First-principles data

Q: What does HISS give for intermetallic BaMg2AgZn (100) (space group I4mm) (4.6 Å film)?
A: The computed energy band gap is 0.00 eV.

Q: What does HSE06+D3(BJ) give for a 2D sheet of ZrSnSe4 (zirconium tin selenide) (space group Pmn21) (1 layer) (remark: doubtful)?
A: The computed energy band gap is 0.43 eV.